DFT results

| crystal | space group | system | method | remark | result |
|---|---|---|---|---|---|
| HfVNi2Ge4 | P4mm | on the lattice of HfTiNi2Ge4 | PBEsol | - | electronic density of states near the Fermi level (within about 0.2 eV) 0.753 states/eV per atom; spin polarization near the Fermi level -10.83 %; max. atomic spin moment m_s 0.474 μB |
| In₂BAlSb₄ | Pm, #6 | - | HSE06 | - | electronic density of states near the Fermi level (within about 0.2 eV) 0.030 states/eV per atom |
| NiAs-type titanium monosulfide | - | -2.4% biaxial strain in the (10-10) plane | LDA | doubtful: the average over energy may be far from the value at the Fermi level itself, and can even change the other way | electronic density of states near the Fermi level (within about 0.2 eV) 0.547 states/eV per atom |
| LaHfNi₂ | Amm2, #38 | - | LDA | - | electronic density of states near the Fermi level (within about 0.2 eV) 0.800 states/eV per atom; average v_F 3.375 10⁵ m/s |
| BaTaO3 | Pm-3m | on the lattice of BaScO3 | LDA+SOC | - | electronic density of states near the Fermi level (within about 0.2 eV) 0.235 states/eV per atom |
| V3Ni2 | I4/mmm | +2% uniaxial strain along [001], other dimensions held | HSE06 | - | electronic density of states near the Fermi level (within about 0.2 eV) 0.654 states/eV per atom |
| Ga₂AlBSb₄ | R3m, #160 | - | TASK | - | electronic density of states near the Fermi level (within about 0.2 eV) 0.025 states/eV per atom |
| Ti₃Rh | Fm-3m, #225 | - | PBEsol+SOC | not the ground state | electronic density of states near the Fermi level (within about 0.2 eV) 1.575 states/eV per atom; max. atomic spin moment m_s 0.803 μB; maximum absolute m_orb over all atomic sites 0.018 μB |
| titanium disulfide | I4₁/amd, #141 | - | vdW-DF-cx | - | electronic density of states near the Fermi level (within about 0.2 eV) 0.257 states/eV per atom |
| W₂VSi₂Ge | Cmmm, #65 | - | AM05 | - | electronic density of states near the Fermi level (within about 0.2 eV) 0.675 states/eV per atom |
| CaLaIrGa | Amm2 | - | r²SCAN+SOC | - | electronic density of states near the Fermi level (within about 0.2 eV) 0.688 states/eV per atom; average v_F 3.266 10⁵ m/s |
| La4Zn3Ga | R-3m | - | r²SCAN | - | electronic density of states near the Fermi level (within about 0.2 eV) 1.057 states/eV per atom |
| IrPt2 | I4/mmm | - | r²SCAN | - | electronic density of states near the Fermi level (within about 0.2 eV) 1.687 states/eV per atom; average v_F 3.798 10⁵ m/s; free-carrier plasma energy averaged over all directions 7.919 eV; basal-plane Drude plasma energy ħω_p 7.914 eV; ω_p ∥ c 7.930 eV; direction-averaged resistivity scaling figure of merit (ρ_0λ) 3.945 10⁻¹⁶ Ω m² |
| WSi₃C₄ | Amm2, #38 | -3% biaxial strain in the (001) plane | r²SCAN | - | electronic density of states near the Fermi level (within about 0.2 eV) 0.197 states/eV per atom; strain energy per atom 24.48 meV atom⁻¹; average in-plane stress (tensile positive) -12.29 GPa |
| MgScTa | P3m1 | - | LDA | - | electronic density of states near the Fermi level (within about 0.2 eV) 0.684 states/eV per atom; average v_F 2.809 10⁵ m/s |
| L11 PtCu | R-3m, #166 | +4.5% biaxial strain in the (11-20) plane, other dimensions held | r²SCAN | - | electronic density of states near the Fermi level (within about 0.2 eV) 0.434 states/eV per atom; average v_F 7.573 10⁵ m/s; strain energy per atom 73.59 meV atom⁻¹; average in-plane stress (tensile positive) 16.96 GPa |